DFT results

* monoclinic La2YScO6 in P2_1/c, No. 14, (010) surface, 11.8 Å thick film: r²SCAN E_vac − E_VBM 5.6 eV
* In7GaSe8 in R3m, sheet, 1 layer: rMS-RPBEl (remark: doubtful) E_vac − E_VBM 5.9 eV
* K2NiO2 in I4/mmm, (110) surface, 11.1 Å film: HSE06 E_vac − E_VBM 5.1 eV
* hexagonal Y2PtAs2 in P6_3mc, No. 186, (11-20) surface, 8.5 Å thick film: HSE06 E_vac − E_VBM 4.0 eV
* monoclinic CaMnF6 in C2/m, No. 12, (100) surface, 11.7 Å thick film: vdW-DF-cx E_vac − E_VBM 7.5 eV
* trigonal CsNaPH in P3m1, No. 156, (11-20) surface, 10.2 Å thick film: r²SCAN E_vac − E_VBM 2.9 eV
* orthorhombic Ag3AsSe4 in Pmn2_1, No. 31, (100) surface, 11.9 Å thick film: r²SCAN E_vac − E_VBM 5.1 eV
* orthorhombic AgBi3O4Br2 in Amm2, No. 38, (110) surface, 5.9 Å thick film: HSE06 E_vac − E_VBM 5.8 eV
* monoclinic CsPdTe in C2/m, No. 12, (010) surface, 6.9 Å thick film: HSE06 E_vac − E_VBM 3.9 eV
* orthorhombic Al5NP3As in Imm2, No. 44, (010) surface, 5.7 Å thick film: HSE06 E_vac − E_VBM 5.3 eV
* rhombohedral Pb3Sn2Se4Te in R3m, No. 160, (11-20) surface, 8.6 Å thick film: LDA E_vac − E_VBM 4.8 eV
* BaSe3 in Cmcm, (001) surface, 8.8 Å film: vdW-DF3-opt1 E_vac − E_VBM 4.5 eV
* ordered Hf0.5Zr0.5SSe, 2D form: HISS+SOC (remark: doubtful) E_vac − E_VBM 6.6 eV
* In2S3, As(S) (site 3 of 3) in a sheet, substituted fraction x = 1/12: PBEsol (remark: doubtful) E_vac − E_VBM 5.9 eV
* tetragonal VPO5 in P4/nmm, No. 129, 2D form, 2-layer: rVV10 E_vac − E_VBM 7.7 eV
* trigonal PbMn2Cl6 in P-31m, No. 162, (10-11) surface, 12.4 Å thick film: HSE12s E_vac − E_VBM 7.7 eV